Computed values

Q: What does r2SCAN+rVV10 give for an antiparallel bilayer of MgBr2 on HfSe2 sliding from AbC AcB to AbC BaC stacking (sites lettered from the bottom, anions in capitals, strained to a common lattice) (remark: not checked against measurements)?
A: The in-plane lattice parameter a is 3.774 Å, the biaxial strain ε applied to the HfSe₂ layer is 0.68 %, the biaxial strain ε applied to the MgBr₂ layer is -1.23 %, the change in the electrostatic potential offset (upper vacuum plateau minus lower) is -36.1 mV, the switchable 2D polarization (half the absolute change in out-of-plane dipole moment per unit area) is 0.160 pC/m and the interlayer binding energy in AbC AcB stacking is 13.57 meV/Å².

Task: estimate the optB86b-vdW result for a 6-layer stack of MoS2 in AbA BcB CaC AbA BcB AbA stacking (sites lettered from the bottom, anions in capitals) (remark: not checked against measurements).
Answer: a (fixed at the monolayer value) 3.161 Å, Δφ (electrostatic potential in vacuum, above minus below) -178.3 mV and out-of-plane 2D polarisation (positive upwards) -1.579 pC/m

Q: What does DFT-LDA give for anti-aligned bilayer MgI₂ under interlayer sliding (initial stacking AbC AcB, final stacking AbC BaC) (sites labeled bottom to top, uppercase for anions and lowercase for cations) (remark: not checked against measurements)?
A: The a (fixed at the monolayer value) is 4.072 Å, the change in the electrostatic potential offset (upper vacuum plateau minus lower) is -16.0 mV, the switchable 2D polarization (half the absolute change in out-of-plane dipole moment per unit area) is 0.071 pC/m, the potential energy barrier for sliding one layer over the other is 14.48 meV per unit cell, the sliding energy barrier per unit area is 1.008 meV/Å² and the critical shear stress for interlayer sliding is 221 MPa.

Q: What does r²SCAN give for an AgBiP₂S₆ monolayer isostructural with monolayer CuInP₂S₆ (relaxed from a polar start, dipole pointing up) (remark: not checked against measurements; it has no polar well)?
A: The in-plane lattice parameter a is 6.409 Å, the vertical centre-to-centre distance between the highest and lowest atoms is 3.43 Å and the ΔV (vacuum above minus vacuum below) is 0.001 V.

Q: What does r2SCAN+rVV10 give for a parallel bilayer of Bi2Te3 sliding from AbCaB CaBcA to AbCaB AbCaB stacking (sites lettered from the bottom, anions in capitals)?
A: The a (fixed at the monolayer value) is 4.370 Å.

Task: estimate the rev-vdW-DF2 result for a bilayer of α-In₂Se₃-type Ga₂Te₃ (fourfold side up) on α-In₂Se₃-type Ga₂Te₃ (fourfold side down) sliding from AbBcA BaCcB to AbBcA CbAaC stacking (sites labeled bottom to top, uppercase for anions and lowercase for cations) (remark: not checked against measurements; a layer's own planes slip at some shifts, so it may keep its form only by symmetry).
Answer: a (fixed at the monolayer value) 4.119 Å

Q: What does rev-vdW-DF2 give for a bilayer of MoSiGeN4 (N-Si-N-Mo-N-Ge-N from the bottom) on WSi2N4 sliding from AbBcBbA BaAcAaB to AbBcBbA CbBaBbC stacking (sites lettered from the bottom, anions in capitals, strained to a common lattice) (remark: not checked against measurements)?
A: The in-plane lattice parameter a is 2.931 Å, the change in the electrostatic potential offset (upper vacuum plateau minus lower) is -1.5 mV, the switchable 2D polarization (half the absolute change in out-of-plane dipole moment per unit area) is 0.007 pC/m and the peak interlayer shear stress (out of AbBcBbA BaAcAaB stacking) is 1198 MPa.

Q: What does r2SCAN+rVV10 give for a bilayer of GaSe-type GaInTe2 (Te-Ga-In-Te from the bottom) sliding from AbbA BccB to AbbA CaaC stacking (sites lettered from the bottom, anions in capitals)?
A: The a (fixed at the monolayer value) is 4.176 Å.

Task: estimate the rev-vdW-DF2 result for the ZrSSe/HfSe₂ heterobilayer (ZrSSe on top, ordered Se-Zr-S from the bottom) under interlayer sliding from AbC AcB to AbC BaC stacking (bottom-up stacking notation, uppercase anions, strained into a commensurate 1×1 cell) (remark: not checked against measurements).
Answer: in-plane lattice parameter a 3.723 Å, change in the electrostatic potential offset (upper vacuum plateau minus lower) -177.0 mV and switchable 2D polarization (half the absolute change in out-of-plane dipole moment per unit area) 0.783 pC/m

Q: What does r2SCAN+rVV10 give for a 6-layer stack of WSe2 in AbA BcB AbA CaC AbA BcB stacking (sites lettered from the bottom, anions in capitals)?
A: The a (fixed at the monolayer value) is 3.303 Å, the Δφ (electrostatic potential in vacuum, above minus below) is -47.4 mV and the out-of-plane 2D polarisation (positive upwards) is -0.420 pC/m.